First-principles data

[r2SCAN] layered perovskite strontium pyroniobate (space group Cmc21): wavenumber of the most intense infrared band = 168 cm-1, integrated intensity of the strongest infrared absorption band = 3242 km/mol, total infrared intensity = 15467 km/mol, ωLO,max = 867 cm-1
[r2SCAN] CuScS2 (space group C2/m): wavenumber of the most intense infrared band = 234 cm-1, integrated intensity of the strongest infrared absorption band = 812 km/mol, total infrared intensity = 2044 km/mol, ωLO,max = 376 cm-1
[r²SCAN+U and HSE06] SnV2O6 (space group P-31m): wavenumber of the most intense infrared band = 302 cm-1, integrated intensity of the strongest infrared absorption band = 1986 km/mol, total infrared intensity = 12702 km/mol, ωLO,max = 810 cm-1
[r2SCAN] Cu3NbSe2S2 (space group Cmm2): wavenumber of the most intense infrared band = 423 cm-1, integrated intensity of the strongest infrared absorption band = 172 km/mol, total infrared intensity = 388 km/mol, ωLO,max = 432 cm-1